[r2SCAN meta-GGA] Al substituting for Si at the Σ5 (310)[001] symmetric tilt grain boundary in fluorite CoSi2, substituting on the most open Si site, one solute atom per 0.89 nm² (remark: not checked against measurements): solute segregation energy, referenced to a substitutional site in bulk CoSi2 (negative values favour segregation) = -0.06 eV